orthorhombic ordered Ba$_{1.5}$Ca$_{0.5}$IrAgN (space group Fmmm) / DFT (r2SCAN) / density of states within about 0.4 eV of the Fermi level 0.372 states/eV per atom / highest zone-centre vibration of the computed cell 846.6 cm⁻¹ / energy of mixing from Ba2IrAgN and Ca2IrAgN in the P4/mmm structure 44.82 meV/atom